DFT results

At the DFT-HSE06 level, Si_i near the SiO<sub>2</sub>/Si<sub>3</sub>N<sub>4</sub> interface (2.3 Å into the amorphous Si3N4 from interface 1, bonded to 2 N at charge +2, bonded to 1 N + 3 Si at charge -2, Fermi level at the VBM of amorphous Si3N4, against Si) (remark: one site in one model; includes a wider rearrangement of the stack; the defect moves or rebonds away from this site; not converged with the cell's size; not checked against measurements) shows a formation energy (charge -2) of 8.63 eV.
At the BEEF-vdW on rescaled rev-vdW-DF2 geometries level, subsurface chlorine occupying an interstitial position in Al-terminated NiAl(100) (Cl coverage of 1.5 atoms/nm², most favorable site 2.15 to 4.3 Å beneath the surface) (remark: the same calculation in rev-vdW-DF2 missed its lab check on pure metals; a host atom moved far off its site; metastable, as a structure with a displaced host atom lies over 1 eV lower) shows an energy relative to Cl on the surface of 7.54 eV.
At the r2SCAN+rVV10 with HSE06 band edges level, interstitial Ru in ordered GeSe<sub>0.25</sub>S<sub>0.75</sub> (P-1) (atomically ordered alloy) (remark: a lower state may be missing; less sure for a partly filled d or f shell; a charge may not be stable) shows a transition level above valence band (+2/+1) of 0.59 eV, a transition level below conduction band (+2/+1) of 1.02 eV, a transition level above valence band (+1/0) of 0.76 eV, a transition level below conduction band (+1/0) of 0.86 eV, a transition level above valence band (0/-1) of 0.83 eV and a transition level below conduction band (0/-1) of 0.79 eV.
According to harmonic transition-state theory on RPBE//rev-vdW-DF2, the reaction AlH3(N(CH3)3)* → AlH2(N(CH3)3)* + H* on Al/Co-terminated CoAl(110) precovered with 3.3 CH2CHCH2 per nm² (lateral cell area: 0.91 nm²) (remark: may be too fast, as any rise to the separated fragments isn't counted) has a log10 of the forward rate constant in s⁻¹ (200 °C) of 10.5, a log10 of the forward rate constant in s⁻¹ (300 °C) of 11.0, a log10 of the forward rate constant in s⁻¹ (400 °C) of 11.3 and a log10 of the reaction probability per collision from the gas (300 °C, if the layer doesn't block it) of 0.0.